AlAg2ZnBa4 [Pmm2] was studied in DFT (r2SCAN), where its E_form equals -0.20 eV per atom.
Within DFT (LDA), Al2TeSe4 [I4/m] is found to have an E_form of -0.61 eV per atom.
Within TM, In3Au2Sb5 [C2/m] (remark: doubtful: it includes the strain energy of another functional's geometry) is found to have an E_form of 0.02 eV per atom.
Within r2SCAN+D4, Sb2Se3S [Cm] (remark: doubtful: it includes the strain energy of another functional's geometry) is found to have an E_form of -0.26 eV per atom.
Within r2SCAN+SOC, Pd2ZrSr [P4/mmm] (remark: doubtful: it includes the strain energy of another functional's geometry) is found to have an E_form of -0.62 eV per atom.
Within hybrid DFT (HSE06), AlNiPtMg [F-43m] (remark: doubtful: it includes the strain energy of another functional's geometry) is found to have an E_form of -0.78 eV per atom.
Ga2Te5 [Cmc21] was studied in rev-vdW-DF2, where its E_form equals -0.21 eV per atom.
Al4PbBaO8 [Pm] was studied in hybrid DFT (HSE06), where its E_form equals -2.91 eV per atom.
A-type Pu2O3 was studied in DFT (r2SCAN) (remark: doubtful: it includes the strain energy of another functional's geometry), where its E_form equals -3.45 eV per atom. Experimentally, it has a formation enthalpy of -410 kcal/mol (β, 298 K).
Within SevenNet-l3i5 (machine-learned potential), TaIrCu4 [F-43m] is found to have an E_form of -0.09 eV per atom.
Within hybrid DFT (HSE06), Pt2NiSi4 [R-3m] (remark: doubtful: it includes the strain energy of another functional's geometry) is found to have an E_form of -0.52 eV per atom.
Within PBEsol+D3, K4Cu2AsSb [Amm2] is found to have an E_form of -0.28 eV per atom.
Within vdW-DF2, AuPd4Sc5 [P4/mmm] (remark: doubtful: it includes the strain energy of another functional's geometry) is found to have an E_form of -0.86 eV per atom.
Within mBEEF, Ir2Al8Ge [C2/m] (remark: doubtful: it includes the strain energy of another functional's geometry) is found to have an E_form of -0.53 eV per atom.
Within DFT-PBEsol, TlCdCsCl6 [P312] is found to have an E_form of -1.21 eV per atom.
Within PET-OMAD-S (machine-learned potential), AgLa2Si2 [C2/m] is found to have an E_form of -0.68 eV per atom.
Within DFT-PBEsol, KBS2 [R-3c] is found to have an E_form of -0.87 eV per atom.
PbAgAsS3 [P21/c] was studied in TM (remark: doubtful: it includes the strain energy of another functional's geometry), where its E_form equals -0.29 eV per atom.
Within r2SCAN+D3(BJ), ScOCl [Pmmn] is found to have an E_form of -3.32 eV per atom. As measured, ScOCl (Pmmn) has a formation enthalpy of -957.3 kJ/mol (298 K).
Within DFT (LDA), a sheet of Al2S2Se [C2/m] (1 layer) (remark: doubtful: it includes the strain energy of another functional's geometry) is found to have an E_form of -0.97 eV per atom.
RbCsH2Cl4 [I422] was studied in DFT-PBEsol, where its E_form equals -1.36 eV per atom.
Ti8C3P2N3 [P-3m1] was studied in vdW-DF-cx (remark: doubtful: it includes the strain energy of another functional's geometry), where its E_form equals -1.42 eV per atom.
Within r2SCAN+SOC, Mo3Ta2S10 [Cm] (remark: doubtful: it includes the strain energy of another functional's geometry) is found to have an E_form of -1.08 eV per atom.
Within vdW-DF, Zr3Ni2PdAl3 [P-62m] (remark: doubtful: it includes the strain energy of another functional's geometry) is found to have an E_form of -0.66 eV per atom.
Within rMS-RPBEl, GaPt2Mg4Ge [P-6m2] (remark: doubtful: it includes the strain energy of another functional's geometry) is found to have an E_form of -0.65 eV per atom.
Ir4P3N5 [P1] was studied in SevenNet-l3i5 (machine-learned potential), where its E_form equals 0.11 eV per atom.
Al2VNb [P4/mmm] was studied in DFT (LDA), where its E_form equals -0.25 eV per atom.
Within DFT-PBEsol, PbCs2GeSb2 [Cm] is found to have an E_form of -0.27 eV per atom.
Within hybrid DFT (HSE06), beta-Li3TaO4 [C2/c] is found to have an E_form of -2.58 eV per atom.
CoBa2B2O6 [C2/m] was studied in r2SCAN+rVV10 (remark: not the ground state; doubtful: it includes the strain energy of another functional's geometry), where its E_form equals -2.69 eV per atom.
Within r2SCAN+D3(BJ)-ATM+SOC, GaAuSe2 [I-42m] (remark: doubtful: it includes the strain energy of another functional's geometry) is found to have an E_form of -0.38 eV per atom.
GaSi2P [I-42d] was studied in DFT (LDA), where its E_form equals -0.05 eV per atom.